{"formula": "clean tungsten (110) surface", "case": "MoF6 adsorbed on a full inhibitor layer of ethanol (bound by EtOH → C2H5O* + ½ H2; 6.7 per nm²), less one molecule per cell,, cell footprint 1.48 nm², gas pressure set to 10 Pa", "xc": "transition-state theory on optB88-vdW//r2SCAN+rVV10", "remark": "not checked against measurements; each molecule is taken to wait as the bound ion; the adsorbed precursor is ionized, so this holds only at about one per cell; the reference layer relaxed to a lower form; with estimated vibrations", "log10 of the equilibrium site occupancy (fraction of sites) by the intact molecule at 400 °C, neglecting reactions": 0.0}
{"formula": "dehydrated surface of amorphous SiO2 bearing strained, exposed Si centers and 1.4 free OH groups per square nanometer", "case": "bis(ethylcyclopentadienyl)ruthenium adsorbed on a full inhibitor layer of butanethiol (bound by BuSH → C4H9S* + H*; 0.7 per nm²), cell footprint 1.45 nm², gas pressure set to 10 Pa", "xc": "transition-state theory on HSE06-D3(BJ)//r2SCAN+rVV10", "remark": "not checked against measurements; one patch of a glass that a learned potential made; the slab has a lower form; with estimated vibrations", "log10 of the equilibrium site occupancy (fraction of sites) by the intact molecule at 250 °C, neglecting reactions": -5.6}
{"formula": "amorphous HfO2 surface with an OH density of 6.7 nm⁻²", "case": "tetrakis(dimethylamido)hafnium adsorbed on a full inhibitor layer of pinacolborane (bound by HBpin + H* → BC6H12O2* + H2; 3.3 per nm²), cell footprint 1.19 nm², gas pressure set to 10 Pa", "xc": "transition-state theory on ωB97M-V//r2SCAN+rVV10", "remark": "not checked against measurements; one patch of a glass that a learned potential made; with estimated vibrations", "log10 of the equilibrium site occupancy (fraction of sites) by the intact molecule at 250 °C, neglecting reactions": -8.7}
{"formula": "bare Ru(0001)", "case": "TiBr4 adsorbed on a full inhibitor layer of (dimethylamino)trimethylsilane (bound by SiMe3(NMe2) → SiC5H14N* + ½ H2; 1.9 per nm²), 1.57 nm² cell, gas at 10 Pa", "xc": "transition-state theory on rev-vdW-DF2//r2SCAN+rVV10", "remark": "not checked against measurements; it binds more strongly between the inhibitors; the adsorbed precursor is ionized, so this holds only at about one per cell; with estimated vibrations", "log10 of the equilibrium site occupancy (fraction of sites) by the intact molecule at 400 °C, neglecting reactions": -9.1}
{"formula": "clean (100)-oriented TiN surface", "case": "MoO2Cl2 adsorbed on a full inhibitor layer of p-toluidine (bound by toluidine → C7H8N* + ½ H2; 5.6 per nm²), less one molecule per cell,, cell footprint 1.78 nm², gas pressure set to 10 Pa", "xc": "transition-state theory on rev-vdW-DF2//r2SCAN+rVV10", "remark": "not checked against measurements; it binds more strongly between the inhibitors; with estimated vibrations", "log10 of the equilibrium site occupancy (fraction of sites) by the intact molecule at 400 °C, neglecting reactions": -9.7}